Formula, System, Theory, Remark, Result
an O vacancy near the interface of amorphous La2O3 on amorphous HfO2, "0.5 Å into the amorphous La2O3 from interface 1, total charge 0, reaction: the O vacancy + H2 → 2 H on its cations", hybrid DFT (HSE06), "one path at one site in one model; the start was held apart, and is no minimum; the H2 is bound to the site; not checked against measurements", formation energy of the initial state from the neutral site and gas-phase H2 0.29 eV
"near-interface Hf-O bond (regular, non-defective) in the HfO2/InAs(001) stack with the In-terminated substrate", "3.2 Å into the amorphous HfO2 from interface 1, the upper cation-terminated (001) face of InAs against HfO2, total charge 0, reaction: among the atoms of Hf-O + H2, a step that breaks In-O, In-O, O-Hf, O-Hf, Hf-O and H-H and forms In-O, In-H, O-Hf, O-H, O-Hf, Hf-O and Hf-O", hybrid DFT (HSE06), one path at one site in one model; not checked against measurements, formation energy of the initial state from the neutral site and gas-phase H2 0.43 eV; relative energy of the final state (zero: separated neutral site and H2 gas molecule) 0.74 eV
a regular Al-O bond near the interface of Al2O3 on In-terminated InAs(001), "2.4 Å into the amorphous Al2O3 from interface 1, the upper cation-terminated (001) face of InAs against Al2O3, total charge 0, reaction: among the atoms of Al-O + H2, a step that breaks O-Al, O-Al, Al-O, Al-O, Al-O, Al-O and H-H and forms In-H, Al-O, Al-O, O-Al and O-H", r2SCAN+rVV10, one path at one site in one model; not checked against measurements, formation energy of the initial state from the neutral site and gas-phase H2 0.33 eV; relative energy of the final state (zero: separated neutral site and H2 gas molecule) 0.48 eV
missing O atom near the interface of amorphous Hf0.5Zr0.5O2 with amorphous SiO2, "5.4 Å into the amorphous SiO2 from interface 1, total charge 0, reaction: Si-Si + H2 → Si-H + H-Si", HISS, one path at one site in one model; not checked against measurements, formation energy of the initial state from the neutral site and gas-phase H2 -0.02 eV; saddle-point energy relative to the neutral site and H2 at infinite separation 3.48 eV